Computed values

According to r2SCAN+D3(BJ), As in Im-3m, #229 has a density of 6.809 g/cm^3, a mean nearest-neighbor separation of 2.874 angstrom, a length of lattice vector a of 3.318 angstrom and a d_min(As–any atom) of 2.874 angstrom. Experimentally, As (grey, rhombohedral, R-3m) has a density of 5700 kg/m³, or 5.7 g/cm³. At the PBE+D3(BJ) level, SnC in P63/mmc shows a density of 4.843 g/cm^3, a mean nearest-neighbor separation of 2.071 angstrom, a length of lattice vector a of 3.587 angstrom and a mean distance d_avg of the 3 nearest atoms from the Sn site of 2.071 angstrom. According to rVV10, ZrPtSb2Br2 in Pm has a density of 7.014 g/cm^3, a mean nearest-neighbor separation of 2.700 angstrom, a length of lattice vector a of 6.138 angstrom, a b lattice parameter of 3.702 angstrom, a lattice parameter c of 7.218 angstrom and an angle β between the conventional lattice vectors a and c of 95.51 °. At the DFT-PBEsol level, AsGa3NP in P3m1, #156 shows a density of 5.094 g/cm^3, a mean nearest-neighbor separation of 2.179 angstrom, a length of lattice vector a of 3.684 angstrom, a lattice parameter c of 9.126 angstrom and a mean first-shell distance at the Ga site of 2.260 angstrom. At the DFT-PBEsol level, cubic Laves phase Mn2Zr shows a density of 8.023 g/cm^3, a mean nearest-neighbor separation of 2.592 angstrom, a length of lattice vector a of 6.931 angstrom and a mean distance d_avg of the 6 nearest atoms from the Mn site of 2.451 angstrom. At the DFT-PBE level, GaP shows a density of 4.003 g/cm^3, a mean nearest-neighbor separation of 2.385 angstrom, a length of lattice vector a of 5.508 angstrom and a mean distance d_avg of the 4 nearest atoms from the P site of 2.385 angstrom. Measurements on GaP (F-43m) find a density of 4.13 g/cm³ (cubic -43m) and a = 5.449 Å (300 K). At the DFT-PBEsol level, ordered Mg0.2Zn0.8Se0.6Te0.4 in R3m, #160 shows a density of 5.076 g/cm^3, a mean nearest-neighbor separation of 2.504 angstrom, a length of lattice vector a of 4.140 angstrom, a lattice parameter c of 51.42 angstrom and a mean distance d_avg of the 4 nearest atoms from the Mg site of 2.712 angstrom. According to DFT-r2SCAN, Ag4BiIn in P-6m2, #187 has a density of 9.925 g/cm^3, a mean nearest-neighbor separation of 2.838 angstrom, a length of lattice vector a of 4.912 angstrom, a lattice parameter c of 6.047 angstrom and a mean first-shell distance at the Ag site of 3.139 angstrom.